Computed values

1. CsGdS₂ in P6₃/mmc, no. 194: DFT-PBE ρ_calc 4.89 g/cm^3, energy relative to competing phases -151 meV/atom, crystal binding energy relative to isolated atoms 4.48 eV per atom
2. LiOsBrF5 in P4/n: DFT-r2SCAN ρ_calc 4.56 g/cm^3, energy relative to competing phases 17 meV/atom, crystal binding energy relative to isolated atoms 4.00 eV per atom
3. LiIn₂AlS₅ in P2₁, no. 4: DFT-PBE net magnetic moment μ 0.00 μ_B/atom
4. Li₂SiF₆ in P2₁2₁2, no. 18: DFT-r2SCAN clamped-ion permittivity ε∞ computed with the r2SCAN functional 1.91
5. Ba₂PtO₃ in Immm, no. 71: DFT-HSE06 E_form -2.04 eV per atom
6. Ba2InNbO6 in Fm-3m: DFT-r2SCAN ρ_calc 6.70 g/cm^3, energy relative to competing phases -61 meV/atom, crystal binding energy relative to isolated atoms 5.90 eV per atom
7. CsRbAgF₆ in Cm, no. 8: DFT-r2SCAN ρ_calc 4.56 g/cm^3, energy relative to competing phases 4 meV/atom, crystal binding energy relative to isolated atoms 3.08 eV per atom
8. FeCrO2(OH)2 in P21: r²SCAN+U current spin polarization along the optimal direction 0.0 %, maximum altermagnetic splitting ΔE_max 0.00 eV, average AM spin splitting 0.000 eV, E(lowest non-altermagnetic order) − E(lowest altermagnetic order) -17.3 meV per magnetic atom
9. Fe₂SnS₄ in I4, no. 79: DFT-HSE06 calculated minimum direct energy gap 2.18 eV
10. Ba₃SrTi₂Re₂O₁₂ in P4/mmm, no. 123: DFT-r2SCAN net magnetic moment μ 0.00 μ_B/atom
11. UHf₄N₅ in R3̄m, no. 166: DFT-r2SCAN (remark: the magnetic order is undecided) maximum local moment m_max 1.60 Bohr magnetons, saturation magnetisation μ_0M_s 0.00 T, absolute spin polarisation at the Fermi level 0.0 %, FM stabilisation energy against the most favourable competing order -4 meV per magnetic atom
12. CsHg in P-1: DFT-PBE volume per atom 52.7 Å³/atom